Nb$_2$TeSe$_3$I$_4$ [P-1], H$_\text{i}$; the study of a defect (r²SCAN+rVV10, against HSE06's band edges); energy of formation of the defect with the Fermi energy at the gap centre, in the growth limit that favours it: 1.64 eV; E$_f$(H_i⁺, E$_F$ = E$_{VBM}$): 1.45 eV
Ti2Ni4Pd5Zn [P4/mmm], neutral Ti vacancy, Ti-rich; r2SCAN; ΔE$_f$: 3.74 eV
Li$_{14}$Pt$_5$B$_{10}$C$_{10}$ [P3m1]; r²SCAN+D4; mean atomic volume: 9.0 Å³/atom
Li3InN2 [Ibam]; r2SCAN; mean atomic volume: 11.3 Å³/atom
AlOI (aluminium oxyiodide) [Pca2$_1$]; HSE06+D3; E$_f$: -2.03 eV per atom
TlSrPb$_3$V$_3$O$_{12}$ [P-1]; r2SCAN; elastic shear modulus: 19 GPa; Young modulus: 47 GPa
Ta$_2$HgC [P-3m1]; r2SCAN; density ρ: 15.37 g/cm^3; energy relative to the most stable decomposition products: 106 meV/atom; cohesive energy E$_c$: 6.42 eV per atom; electronic DOS g(E$_F$): 0.37 per eV per atom
RbY$_2$AgSe$_4$ [Cmcm]; r²SCAN+rVV10; mean atomic volume: 27.1 Å³/atom
Be$_2$TeSe [Pna2$_1$], Sb$_\text{Te}$; the study of a defect (r²SCAN+rVV10, against HSE06's band edges, with one trapped carrier's self-interaction removed); energy of formation of the defect with the Fermi energy at the gap centre, in the growth limit that favours it: 0.42 eV
SnV$_{16}$S$_{24}$ [P-1]; r²SCAN, with faces that a learned potential relaxed and DFT didn't; formation energy of a 5 nm nanoparticle from MLIP-relaxed slabs (no DFT relaxation): -1.106 eV per atom
Si$_2$Se$_3$S [Cm]; r²SCAN+rVV10; calculated band-gap energy: 2.26 eV
Sr4CaSi2Sb [I4/mcm]; r2SCAN; density ρ: 3.65 g/cm^3; energy relative to the most stable decomposition products: 1 meV/atom; cohesive energy E$_c$: 3.41 eV per atom; electronic DOS g(E$_F$): 0.05 per eV per atom